DFT results

## hexagonal Nb3CN2 (space group P-6m2, hexagonal), neutral N vacancy (V_N), periodic cell with 24 atoms
rev-vdW-DF2 results
electronic density of states near the Fermi level (within about 0.4 eV): 0.370 states/eV per atom

## Pd2TeS3, 2D sheet
GGA-PBE results
remark: doubtful
conduction band minimum below the vacuum level: 4.07 eV

## CuSi2P3 (space group P3m1)
PET-MAD-S 1.6 (machine-learned potential) results
V/N: 17.8 Å^3/atom

## rock-salt LaSb(0 0 1) surface (space group Fm-3m, cubic), film thickness 13.1 Å
GGA-PBE results
remark: doubtful
electronic density of states near the Fermi level (within about 0.2 eV): 0.102 states/eV per atom

## trigonal InAl2P3 (space group P3m1, trigonal), neutral P vacancy (V_P) (next to 3 Al and 1 In), periodic cell with 24 atoms
LAK results
remark: doubtful
total spin magnetic moment of the cell: 1 μ_B

## rhombohedral Bi (space group R-3m), (11-20) surface, 4.6 Å film
r²SCAN results
theoretical band gap: 0.00 eV
observed: bulk Bi (R-3m): smallest direct gap = 0.01 eV (0 K, L-point gap of a semimetal, indirect band overlap)

## BaMoS4 (space group I41/a), (001) surface, 16.2 Å film
GGA-PBEsol results
ionization energy: 5.70 eV

## rhombohedral CoPt2NiSi2(11-20) surface (space group R3m, rhombohedral), film thickness 7.7 Å
GGA-PBE results
⟨dNN⟩: 2.295 angstrom
film thickness (nucleus to nucleus): 5.773 angstrom
minimum nearest-neighbour distance: 2.250 angstrom